DFT results

PBEsol predicts that nitrogen at the Σ5 (001) twist grain boundary in face-centered cubic rhodium (solute coverage of one atom per 0.72 nm²) (remark: the same calculation in r2SCAN missed its lab check) has a segregation energy from an interstitial site in bulk Rh (negative if bound) (most stable site) of -0.85 eV.
r2SCAN ΔSCF on HSE06 geometries gives an O atom (bonded to 2 Si at 1.62 to 1.66 Å with an angle of 156°; 2.5 Å from the defect's centre; 0.3 Å into the amorphous SiO2 from the interface) at an O vacancy (charge 0; 0.5 Å into the amorphous SiO2 from the interface) in a stack of SiO2/Si(001) stack (remark: atoms' shifts narrowly missed their lab check; one small model of the interface) a core-level O 1s binding-energy shift (relative to the same atom without the defect) of -0.22 eV.
ωB97M-V//ωB97X-D3(BJ) gives gaseous GeH(OH)2 (name: hydridodihydroxogermanium) a Ge 4p share of the orbital emptied by vertical ionization of 39 %, a O 2p share of the orbital emptied by vertical ionization of 25 %, a Ge 4s share of the orbital emptied by vertical ionization of 19 %, a H 1s share of the orbital emptied by vertical ionization of 12 %, a share of the orbital emptied by vertical ionization that lies outside the free atoms' occupied shells of 5 % and a root-mean-square radius of the orbital emptied by vertical ionization of 1.7 Å.
PBEsol on HSE06 geometries predicts that an O vacancy (charge 0; 0.3 Å into the amorphous HfO2 from the interface; nearest its centre are Si at 1.4 Å, Hf at 2.0 Å and O at 2.5 Å) in a stack of amorphous HfO2 film on amorphous SiO2 (remark: atoms' shifts narrowly missed their lab check; one small model of the interface) has an initial-state O 1s binding-energy shift caused by the defect (one atom 2.8 Å from the defect's centre) of 0.03 eV, an initial-state O 1s binding-energy shift caused by the defect (one atom 2.9 Å from the defect's centre) of -0.01 eV, an initial-state O 1s binding-energy shift caused by the defect (one atom 3.1 Å from the defect's centre) of -0.03 eV, an initial-state O 1s binding-energy shift caused by the defect (one atom 3.2 Å from the defect's centre) of -0.01 eV, an initial-state Si 2p binding-energy shift caused by the defect (one atom 3.2 Å from the defect's centre) of -0.18 eV and an initial-state Hf 4f binding-energy shift caused by the defect (one atom 3.3 Å from the defect's centre) of -0.10 eV.